First-principles data

[HSE06 on r2SCAN+rVV10 geometries] tetragonal (P42/nmc) HfO2 with Ce on 12.5% of the cation sites, with the dopants filling adjacent cation planes in turn, normal to the polar phase's c axis, stress-free, Hf28Ce4O64 cell (remark: not checked against measurements; the tetragonal cell is distorted, and is tetragonal only on average): calculated bandgap energy (counting any defect levels) = 3.78 eV
[HSE06-D3//r2SCAN+rVV10] atomic N adsorbed on amorphous SiO2 with 4.1 Si-CH3 per nm², coverage 0.69 per nm², reacted: CH3N (with CH3 from the surface, on Si) (remark: not checked against measurements; one small patch, and a learned potential made the glass; other products may be lower): energy of reactive adsorption from the gas phase, negative for exothermic adsorption = -3.69 eV
[RPBE//r2SCAN+rVV10] Si0.5Ge0.5(100) 2×1 with a single F bonded to each dimer atom, etch step (*Ge)SiF3 + H(g) → *Ge• + SiHF3(g) (H• breaking the last Si-Ge back bond, from the Si side; once the site has reacted with 2 F2), four-coordinate silicon site, initial bond distances 1.56, 1.59 and 1.59 Å to fluorine and 2.36 Å to germanium, 1.22 nm² cell (remark: not checked against measurements; its electronic state is in doubt; one random arrangement of the alloy): energy of the adsorbed product state with respect to the separated reactants = -2.40 eV, product desorption energy = -0.21 eV
[B2GP-PLYP-D3(BJ)//ωB97X-D3(BJ)] gas-phase dissociative electron capture by [GeF4(py)] producing F⁻ and neutral [GeF3(py)], py: pyridine (remark: not checked against measurements): minimum energy thermochemically required for the reaction at 0 K = 2.06 eV
[r²SCAN] nickel disilicide (Fm-3m), freestanding (111) thin film (t = 1.24 nm), 12-atomic-layer slab, Si-terminated on both sides, unrelaxed spacing of 0.78 Å to the subsurface Ni layer, ordered H adlayer (8 atoms/nm²) on the top surface, T = 300 K, transport along [10-1], projected onto atomic spheres: proportion of the total ballistic conductance G_bal in the hydrogen adlayer = 1.0 %, G_layer/G_total (ballistic, layer 1 from the top, Si) = 4.6 %, G_layer/G_total (ballistic, layer 2 from the top, Ni) = 14.4 %, G_layer/G_total (ballistic, layer 3 from the top, Si) = 2.6 %, G_layer/G_total (ballistic, layer 4 from the top, Si) = 4.0 %, G_layer/G_total (ballistic, layer 5 from the top, Ni) = 14.8 %
[HSE06 on r2SCAN+rVV10 geometries] a free-standing (110) film of 8 cation layers cut from polar orthorhombic (Pca21) HfO2, polar axis c, with 3 × (O replaced by NH) on each face per 36 Å² cell (remark: not checked against measurements; sensitive to the arrangement of H; the k-mesh can miss a band edge): electron affinity E_vac − EC (bulk EC, avg. of both faces) = 0.69 eV
[rev-vdW-DF2] the reaction AlHF* → AlH* + F* on Al-terminated Al3Ta(110) (remark: this method puts whole depositions too far uphill): ΔE of reaction with adsorbates at infinite separation = 0.61 eV
[PBEsol] rutile cell of 8 TiO2 formula units with 2 Ti replaced with Ca and 2 O atoms removed, lowest arrangement found, stress-free, space group Amm2, the ideal rutile cell's axes a ≤ b, single domain at 0 K and fixed strain (remark: the same calculation in r2SCAN+rVV10 missed its lab check; the rutile cell is probably only metastable; the rutile cell is partly reconstructed; its symmetry isn't settled; undoped rutile TiO2 comes out much too soft): lowest principal static dielectric constant = 10.7, intermediate principal static dielectric constant = 29.7, ε_static (largest eigenvalue) = 30.0
[LAK + Boltzmann transport with a constant mean free path] Ti2GaN (P63/mmc), r2SCAN structure (remark: the same calculation in r2SCAN missed its lab check): ordinary low-field Hall coefficient RH for B ∥ a at 295 K (negative for electrons) = -1.95 ×10⁻¹⁰ m³/C, ordinary part of the weak-field Hall coefficient at 295 K for H//c (RH < 0 if electron-like) = -3.48 ×10⁻¹⁰ m³/C, orientationally averaged weak-field ordinary Hall coefficient at 295 K = -2.46 ×10⁻¹⁰ m³/C
[ωB97M-V//r2SCAN+rVV10] Ta(NMe2)5 adsorbed on Si(111), with one CH3 on each top Si atom, coverage 0.87 × 10¹⁴ cm⁻², molecular state (remark: not checked against measurements): adsorption energy, negative when adsorption is favourable = -0.72 eV
[PBEsol] W segregated to the coincidence interface between Mo(110) and N-terminated wurtzite AlN(000-1), solute coverage 1 atom per 0.84 nm², 6:5 coincidence cell, 19.5° rotation, AlN strained 1.4% and -0.6% (remark: not checked against measurements; an idealized interface, with no sites tried inside the AlN): energy change on moving the solute from a substitutional site in bulk Mo to the most stable segregation site = 0.00 eV
[LAK on r2SCAN geometries] low-density non-crystalline InGaZnO4 (mass density 4.75 g/cm³), O atom (bonded to 1 In, 1 Ga and 1 Zn; 3.30 Å from the defect) at interstitial H (charge -1; as H on metal; nearest metals In at 1.8 Å, Ga at 2.7 Å, Zn at 2.8 Å, Ga at 3.1 Å and In at 3.3 Å) (remark: such values missed their lab check; a learned potential made the glass; usually not the lowest form at this charge): ¹⁷O quadrupole coupling constant (C_Q) = 4.87 MHz